Calculated properties

We ran PET-OMat-S (machine-learned potential) on ZrAlGe in P-62m (remark: doubtful: the cell is unstable against strain in DFT) and found that its bulk modulus is 106 GPa. We ran PET-MAD-S 1.6 (machine-learned potential) on MgLa2N2 in I4/mmm and found that its bulk modulus is 92 GPa. We ran PBEsol on Ba3AlO in No. 221 and found that its bulk modulus is 37 GPa. When TaRuNiAl in P4mm is calculated with PBEsol, the bulk modulus is 211 GPa. When BaInP in No. 156 is calculated with PET-OMat-S (machine-learned potential), the bulk modulus is 32 GPa. We ran rVV10 on Y2H2Te3Se in No. 6 and found that its bulk modulus is 23 GPa. We ran PBEsol on CsAcSe2 in No. 194 and found that its bulk modulus is 32 GPa. When MgPtCuTl in No. 216 is calculated with HSE06, the bulk modulus is 108 GPa. When KMnF2Cl2 in No. 123 is calculated with PET-OMat-S (machine-learned potential), the bulk modulus is 40 GPa. When Mg2PbSnSe4 in No. 25 is calculated with PBEsol, the bulk modulus is 58 GPa. When ScGa4AlN6 in No. 156 is calculated with PET-OMAD-S (machine-learned potential), the bulk modulus is 173 GPa. When Ba2Mg2O2SeTe in No. 156 is calculated with PBEsol, the bulk modulus is 48 GPa. When Ba2Ga3Si in No. 187 is calculated with PBEsol, the bulk modulus is 46 GPa. When Ca4Ru3IrGa2Si2 in No. 42 is calculated with PBEsol, the bulk modulus is 62 GPa. When Hf2RuAu in No. 225 is calculated with SevenNet-l3i5 (machine-learned potential), the bulk modulus is 167 GPa. When Na4OCl2 in No. 139 is calculated with N12, the bulk modulus is 30 GPa. We ran r2SCAN on CdHgS2 in No. 122 and found that its bulk modulus is 60 GPa. When Al2Te4Se in No. 87 is calculated with PET-OMAD-S (machine-learned potential), the bulk modulus is 24 GPa. We ran rev-vdW-DF2 on InAl3P3Sb in No. 156 and found that its bulk modulus is 66 GPa. We ran r2SCAN on Nb6SnBi in No. 200 and found that its bulk modulus is 169 GPa. We ran PBEsol on BaSr2CoSi2O8 in No. 164 and found that its bulk modulus is 106 GPa. When Ca2Nb2O7 (calcium pyroniobate) in No. 12 is calculated with SevenNet-0 (machine-learned potential), the bulk modulus is 83 GPa. When TiSn5In2O2 in No. 139 is calculated with PBEsol, the bulk modulus is 60 GPa. We ran HSE06 on LaAgSb in No. 187 and found that its bulk modulus is 69 GPa. We ran MACE-MPA-0 (machine-learned potential) on GdTi2Mn3 in P4/mmm (remark: not the ground state) and found that its bulk modulus is 71 GPa. When ZrPtGe2 in P4/nmm is calculated with HSE06, the bulk modulus is 137 GPa. We ran PET-OMAD-S (machine-learned potential) on HgZnS2 in No. 156 and found that its bulk modulus is 65 GPa. When Ta2NbNi in No. 123 is calculated with HSE06, the bulk modulus is 205 GPa. We ran PBEsol on NbRh2Al3 in No. 123 and found that its bulk modulus is 186 GPa. We ran PBEsol on Cu6SeS3 in No. 146 and found that its bulk modulus is 91 GPa. When CsLiSnBr6 in No. 149 is calculated with PBEsol, the bulk modulus is 12 GPa. We ran WC on MgInBi in F-43m and found that its bulk modulus is 40 GPa.